Calculated properties

Crystal; Space group; System; Theory; Remark; Result
GaGeLaPd2; P4/nmm; neutral Pd vacancy (V_Pd) (5-fold site), 30-atom supercell; PBEsol; -; D(E) averaged from about 0.4 eV below to about 0.4 eV above E_F 0.694 states/eV per atom
FePd6Au5; Cmmm; (010) surface, 17.9 Å film; r²SCAN; -; calculated electronic band gap 0.00 eV
ScGe2; C2/c; Hf substituting for Sc, 1 in 10; r²SCAN; -; "unit cell dimension a 3.856 Å; lattice constant b 15.07 Å; lattice parameter c 3.780 Å; average of the 10 shortest interatomic distances from the doping site 2.892 Å; relative change in mean atomic volume -0.503 %"
MoPd3Rh5; Imm2; -; MACE-MPA-0 (machine-learned potential); -; "G_H 101.9 GPa; modulus of elasticity (Hill average) 265.4 GPa; max. Γ phonon freq. (computed cell) 206.5 cm⁻¹; mixing enthalpy with respect to I4/mmm MoPd8 and I4/mmm MoRh8 50.15 meV per atom; Hill-averaged Poisson ratio 0.302; isotropic aggregate V_P 5.546 km/s"
NiPd6Sn; P4/mmm; -; PBEsol; -; calculated electronic band gap 0.00 eV
Cu3Sn; P63/mmc; Mn at the Cu position (Mn_Cu), x_Mn = 16.7%; LDA+SOC; -; "D(E) averaged from about 0.4 eV below to about 0.4 eV above E_F 0.470 states/eV per atom; net magnetic moment of the simulation cell (spin only) 3.459 μB; max. atomic spin moment m_s 3.186 μB; maximum on-site orbital magnetic moment (absolute value) 0.024 μB"
P2Rh2Sr; P3221; neutral Sr vacancy (V_Sr), 30-atom supercell, referenced to the pure elements; HSE06; doubtful: it includes the strain energy of another functional's geometry; formation energy 3.99 eV
Cd2MgSTe2 (11-20); P3m1; d_slab = 6.6 Å; LDA; -; EA 3.95 eV